DFT results

Q: What does HSE06//r2SCAN+rVV10 give for the removal of one surface atom as SiCl4(g) on (0001) face of β-Si3N4 (6.0 NH2 + 6.0 NH per nm²) after adsorption of 4.0 HCl per nm² (surface area of 1.50 nm² per cell) (remark: not checked against measurements; an upper bound)?
A: The removal energy (at the easiest site found, with any ligands taken from the surface) is 3.36 eV.

Q: What does RPBE//r2SCAN+rVV10 give for the removal of one surface atom as H2O(g) on hydroxylated monoclinic ZrO2(-111), with 4.5 bridging OH per nm², after adsorbing 6.0 HF per nm² (1.33 nm² cell) (remark: not checked against measurements; a rebuilt layer, which a real surface needn't reach; an upper bound)?
A: The removal energy (at the easiest site found, with any ligands taken from the surface) is 0.32 eV.

Q: What does rev-vdW-DF2//r2SCAN+rVV10 give for the removal of one surface atom as H2O(g) on initially bare monoclinic HfO2(-111), after adsorbing 6.9 HF per nm² (1.31 nm² cell) (remark: not checked against measurements; a rebuilt layer, which a real surface needn't reach; an upper bound)?
A: The removal energy (at the easiest site found, with any ligands taken from the surface) is 1.37 eV.

Q: What does r2SCAN+rVV10 give for the removal of one surface atom as CuF(g) on Cu(111) + 13.7 F/nm² (adsorbed on the bare surface) (surface area of 0.66 nm² per cell) (remark: not checked against measurements; a rebuilt layer, which a real surface needn't reach; an upper bound)?
A: The removal energy (at the easiest site found, with any ligands taken from the surface) is 4.03 eV.

Q: What does rev-vdW-DF2//r2SCAN+rVV10 give for the removal of one surface atom as GeCl(g) on initially bare Ge(100), with buckled dimers (p(2×2)), after adsorbing 3.1 Cl per nm² (1.28 nm² cell) (remark: not checked against measurements; an upper bound)?
A: The removal energy (at the easiest site found, with any ligands taken from the surface) is 3.74 eV.

Q: What does HSE06//r2SCAN+rVV10 give for the removal of one surface atom as SiF(g) on initially bare Si0.5Ge0.5(100), with buckled dimers (p(2×2)), after adsorbing 1.6 F per nm² (surface area of 1.23 nm² per cell) (remark: not checked against measurements; an upper bound; one random arrangement of the alloy)?
A: The removal energy (at the easiest site found, with any ligands taken from the surface) is 4.71 eV.

Q: What does RPBE//r2SCAN+rVV10 give for the removal of one surface atom as H2O(g) on initially bare bixbyite In2O3(111), after adsorbing 10.1 HBr per nm² (1.78 nm² cell) (remark: not checked against measurements; a rebuilt layer, which a real surface needn't reach; an upper bound)?
A: The removal energy (at the easiest site found, with any ligands taken from the surface) is 0.64 eV.

Q: What does RPBE//r2SCAN+rVV10 give for the removal of one surface atom as SiCl(g) on H-terminated Si(111) (one H per top Si atom) with 5.2 H per nm² replaced by Cl (surface area of 1.15 nm² per cell) (remark: not checked against measurements; an upper bound)?
A: The removal energy (at the easiest site found, with any ligands taken from the surface) is 5.03 eV.

Q: What does RPBE//r2SCAN+rVV10 give for the removal of one surface atom as SiF4(g) on rearranged F-containing amorphous SiO2 after replacement of 2.8 O/nm² with 2 F each (surface area of 1.45 nm² per cell) (remark: not checked against measurements; an upper bound; one patch of a glass that a learned potential made)?
A: The removal energy (at the easiest site found, with any ligands taken from the surface) is 3.05 eV.

Task: estimate the HSE06//r2SCAN+rVV10 result for the removal of one surface atom as InBr(g) on InP(110) slab with 4.1 HBr per nm² adsorbed on its originally bare surface (surface area of 1.47 nm² per cell) (remark: not checked against measurements; an upper bound).
Answer: removal energy (at the easiest site found, with any ligands taken from the surface) 3.00 eV

Q: What does RPBE//r2SCAN+rVV10 give for the removal of one surface atom as NH3(g) on OH/H2O-terminated GaN(0001) (3:1, one ligand on every top Ga) after HF adsorption at 1.0 nm⁻² (surface area of 1.05 nm² per cell) (remark: not checked against measurements; an upper bound; the polar slab has an unscreened field; the starting surface has a lower form)?
A: The removal energy (at the easiest site found, with any ligands taken from the surface) is 0.74 eV.

Task: estimate the rev-vdW-DF2//r2SCAN+rVV10 result for the removal of one surface atom as H2O(g) on rearranged OH-bearing amorphous Al2O3 surface at an adsorbed HF coverage of 5.4 nm⁻² (surface area of 1.11 nm² per cell) (remark: not checked against measurements; a rebuilt layer, which a real surface needn't reach; an upper bound; one patch of a glass that a learned potential made).
Answer: removal energy (at the easiest site found, with any ligands taken from the surface) 0.96 eV

Task: estimate the HSE06//r2SCAN+rVV10 result for the removal of one surface atom as H2O(g) on initially bare bixbyite Y2O3(111), after adsorbing 1.5 HF per nm² (1.94 nm² cell) (remark: not checked against measurements; an upper bound).
Answer: removal energy (at the easiest site found, with any ligands taken from the surface) 3.09 eV

Q: What does RPBE//r2SCAN+rVV10 give for the removal of one surface atom as IrCl(g) on initially bare Ir(111), after adsorbing 7.9 Cl per nm² (0.76 nm² cell) (remark: not checked against measurements; an upper bound)?
A: The removal energy (at the easiest site found, with any ligands taken from the surface) is 5.09 eV.

Task: estimate the RPBE//r2SCAN+rVV10 result for the removal of one surface atom as MoO3(g) on single layer of MoS2 in which 11.5 sulfur atoms per nm² have each been exchanged for 2 O (surface area of 1.40 nm² per cell) (remark: not checked against measurements; a rebuilt layer, which a real surface needn't reach; an upper bound).
Answer: removal energy (at the easiest site found, with any ligands taken from the surface) 3.77 eV

Q: What does HSE06//r2SCAN+rVV10 give for the removal of one surface atom as GaF(g) on GaAs(110) slab with 0.7 HF per nm² adsorbed on its originally bare surface (surface area of 1.35 nm² per cell) (remark: not checked against measurements; an upper bound)?
A: The removal energy (at the easiest site found, with any ligands taken from the surface) is 2.32 eV.